Computed values

isolated Pb atom on defective free-standing ML 1H-WSe₂ (one V_Se, upper Se sublayer), where the adatom comes to rest after approaching the upper face by r2SCAN+rVV10 (remark: this method missed its lab check) => height relative to the layer mid-plane (negative below) 2.42 Å
rutile-structured TiO₂ with 2 yttrium substituted for titanium and 1 missing oxygen atom per 8 formula units, 0% biaxially strained (001) film, most stable arrangement identified, orthorhombic Imm2, axes as in ideal rutile, taking a ≤ b by DFT (LDA) (remark: the same calculation in PBEsol on the r2SCAN+rVV10 structure missed its lab check) => high-frequency dielectric constant along a 5.41, optical dielectric constant along the b axis 5.41, cc component of the high-frequency dielectric tensor ε_∞ 6.00
tetragonal (P42/nmc) ZrO2 with Lu on 18.8% of the cation sites and compensating vacancies on 4.69% of the O sites, stress-free, one quasi-random Zr26Lu6O61 cell by DFT (LDA) (remark: not checked against measurements; nearer to cubic than to tetragonal) => average high-frequency dielectric constant ε_∞ 5.34
the gas-phase dissociation AsOCl2 → AsCl2 + O by ωB97M-V//ωB97X-D3(BJ) (remark: not checked against measurements) => bond strength (BDE, 0 K) 3.20 eV